Within r2SCAN+rVV10, one NH3 molecule on free-standing graphene with a six-atom hole (one ring) (at the vdW adsorption minimum) (remark: the molecule can also react with the sheet) is found to have a perpendicular distance d of the centre of mass from the sheet's central plane of 1.87 Å, a COM-to-defect-center distance projected onto the sheet plane of 0.17 Å, an angle between the line from the molecule's N to the mean of its H and the normal that points away from the sheet of 103 degrees, an atoms-in-molecules (AIM) net charge of the molecule of 0.01 e, a shortest N(molecule)–C(sheet) distance of 3.29 Å and a shortest H(molecule)–C(sheet) distance of 2.99 Å.
the complex of one NH3 molecule with a free-standing hexagonal BN monolayer whose pore (one missing six-atom ring) is lined by 6 H atoms, one per rim atom (at the vdW adsorption minimum) was studied in r2SCAN+rVV10 (remark: the molecule can also react with the sheet), where its perpendicular distance d of the centre of mass from the sheet's central plane equals 2.12 Å, its COM-to-defect-center distance projected onto the sheet plane equals 0.04 Å, its angle between the line from the molecule's N to the mean of its H and the normal that points away from the sheet equals 4 degrees, its atoms-in-molecules (AIM) net charge of the molecule equals 0.01 e, its shortest distance from the molecule's H to the sheet's H equals 2.53 Å and its shortest N(molecule)–H(sheet) distance equals 2.74 Å.